Calculated properties

According to the study of doping limits (r2SCAN+rVV10, against HSE06's band edges), Ga4GeSb2Te in I-42m has a n-type doping limit below the conduction-band bottom of 0.584 eV and a p-type doping limit above the valence-band top of -0.04 eV.

According to r2SCAN+U, Y7Ni4SbF32 in Cm (remark: the magnetic order is undecided) has a net magnetic moment of 0.0 μB/atom.

At the r2SCAN meta-GGA level, ZrMoN2 in Pnma shows a density of 8.11 g/cm³, an energy above competing phases of -34 meV/atom, a cohesive energy of 6.50 eV/atom and a states at Fermi level of 0.29 per eV per atom.

According to r2SCAN meta-GGA, lithium zinc germanate in Pc has a bulk modulus of 91 GPa.

According to RPBE, a CeZn2Al2(112) slab in I4/mmm has an adsorption energy of O by RPBE of -1.62 eV, an adsorption energy of CO by RPBE of -0.67 eV and an adsorption energy of O less that of CO by RPBE of -0.95 eV.

At the r2SCAN meta-GGA level, BaCaSi in Pnma shows an energy of the cheapest swap of two unlike atoms of 0.58 eV.

At the r2SCAN meta-GGA level, a Cu4ZrS4(001) slab in I-42m shows a surface energy of 0.2 J/m2.

According to r2SCAN0, FeHf14ZrO32 in P1 has a density of 9.61 g/cm³ and an energy above competing phases of 48 meV/atom.

According to r2SCAN meta-GGA, Ca10AlTi8NbSi10O50 in P-1 has a volume of 12 Å³/atom.

At the HSE06 hybrid DFT level, Ag3AsSe4 in Pmn21 shows a calculated least direct gap of 0.96 eV and a calculated band gap with spin-orbit coupling of 0.92 eV.

According to r2SCAN meta-GGA, bismuth metasilicate in Cmc21 (ISPIN = 1) has a volume of 14 Å³/atom.

At the the RPA on formation and cohesion (on r2SCAN's orbitals) level, scandium digermanide in Cmcm shows a formation energy by the RPA of -0.53 eV per atom and a cohesive energy by the RPA of 4.42 eV per atom.